When the (110) surface plane of CHf2Ni (Cmcm) (thickness t = 13.1 Å) is calculated with HSE06, the calculated band gap is 0.00 eV.